Simulation summary

1. YNiO3 (space group Pnma): DFT-PBEsol unit cell dimension a 5.492 angstrom, length of lattice vector b 7.322 angstrom, cell parameter along the c axis 5.128 angstrom, density ρ 6.300 g cm⁻³, mean nearest-neighbor separation 1.987 angstrom
2. tetragonal ordered Cs$_{0.25}$Rb$_{0.25}$K$_{0.5}$CaSb (space group I4mm): PBEsol+D3(BJ) calculated VBM–CBM gap 1.42 eV
3. monoclinic CsVAs$_2$S$_7$ (space group C2): MACE-MPA-0 (machine-learned potential) (remark: doubtful: it relaxed to a cell whose proportions differ from the given one's by over 8%) volume per atom 28.4 A^3/atom
4. Kr (space group Fm-3m), at 2 GPa: rVV10 (remark: doubtful) hole eff. mass (directional harmonic avg.) 1.198 m_e
5. cubic InFeIr$_2$ (space group Fm-3m): vdW-DF-C09 total magnetic moment per atom 1.07 μB/atom
6. Nb2Fe3Sn2 (space group R3m): DFT-HSE06 density ρ 9.208 g cm⁻³, mean nearest-neighbor separation 2.558 angstrom, unit cell dimension a 4.237 angstrom, cell parameter along the c axis 20.55 angstrom, Fe-site bond distance averaged over the first neighbor shell 2.718 angstrom
7. KNdO2 (space group R-3m): DFT-PBEsol E$_f$ -2.69 eV per atom
8. Ba2NiO4 (space group Fd-3m): MS1 (remark: doubtful: it includes the strain energy of another functional's geometry) E$_f$ -1.57 eV per atom
9. Ce2CuO4 (space group I4/mmm): DFT-PBEsol E$_f$ -2.72 eV per atom
10. tetragonal Sr$_2$RhPtSi$_2$ (space group P-4m2): DFT-r2SCAN volume per atom 24.7 A^3/atom
11. monoclinic VCo$_3$Pd$_2$ (space group C2/m), same cell size and shape as VCo$_3$Ni$_2$: N12 D(E) averaged from about 0.2 eV below to about 0.2 eV above E$_F$ 1.166 states/eV per atom, spin polarization near the Fermi level 0.66 %, highest spin magnetic moment among all atomic sites 0.174 Bohr magnetons
12. USbAsO$_6$, two-dimensional (2D) nanosheet: DFT-HSE06 (remark: doubtful) E$_{vac}$ − E$_{CBM}$ 3.14 eV